DFT results

[PBE+D3] Cd6HgTe7 (space group R3m) (remark: doubtful: it includes the strain energy of another functional's geometry): ΔHf = -0.4 eV/atom
[PBE] Pb2CGe (space group Cm): ΔHf = 0.9 eV/atom
[LDA] HfWN2 (space group P-3m1, No. 164) (remark: doubtful: it includes the strain energy of another functional's geometry): ΔHf = -1.2 eV/atom
[PBE] Li2Ni3Ga (space group R-3m, No. 166) (remark: doubtful: it includes the strain energy of another functional's geometry): ΔHf = -0.2 eV/atom
[PBEsol] CoPd3Si4 (space group P4mm, No. 99) (remark: doubtful: it includes the strain energy of another functional's geometry): ΔHf = -0.5 eV/atom
[r²SCAN+rVV10] DySnPBr (space group R3m, No. 160) (remark: doubtful: it includes the strain energy of another functional's geometry): ΔHf = -1.2 eV/atom
[PET-OMat-S+D3(BJ) (machine-learned potential)] ZrHf2S4Se2 (space group P3m1): ΔHf = -1.6 eV/atom
[LDA] PbSnBr4 (space group P4/nmm) (remark: doubtful: it includes the strain energy of another functional's geometry): ΔHf = -0.9 eV/atom